| crystal | space group | case | method | remark | density of states N(E) averaged over approximately EF ± 0.2 eV [states/eV per atom] |
|---|---|---|---|---|---|
| Ni6GaSn | P-6m2, hexagonal | under biaxial strain of +1.2% in the (0001) plane | DFT-PBE | doubtful | 0.815 |